Simulation summary

short-circuited TiN(111)/ZrO2(001)/TiN(111) capacitor with a polar Pca2_1 film and Ti-terminated electrodes, 8 cation planes thick, rock-salt TiN strained to fit the film, abrupt single-domain model, polarization counted from cubic fluorite, with 1/2 O removed for each outermost cation at its top interface, polarized away from the top interface | RPBE on r2SCAN+rVV10 geometries (remark: not checked against measurements) | out-of-plane electric field in the film (negative if it opposes the polarization): -1.0 MV/cm
short-circuited W(110)/Hf0.5Zr0.5O2(001)/W(110) capacitor with a polar Pca2_1 film, 8 cation planes, ordered alloy, bcc W strained to fit the film, single-domain abrupt model, P vs cubic fluorite, top-interface electrode layer of Mo instead of W, P↑ toward the top | r2SCAN+rVV10 (remark: not checked against measurements) | out-of-plane electric field in the film (negative if it opposes the polarization): 0.5 MV/cm
a shorted capacitor of tetragonal (P4mm) PbTiO3 (001) between O-ended IrO2(110) electrodes, 11 cation planes thick, ending in TiO2, rutile IrO2 strained to fit the film, abrupt single-domain model | PBEsol on r2SCAN+rVV10 geometries (remark: not checked against measurements; an electrode reconstructed; a band edge is near the Fermi level in r2SCAN+rVV10, so carriers may spill into the film) | out-of-plane electric field in the film (negative if it opposes the polarization): -2.0 MV/cm